YInGa2Al2P6 in #8; MACE-MPA-0 (machine-learned potential) (remark: without LO-TO splitting); highest zone-center phonon 412 cm⁻¹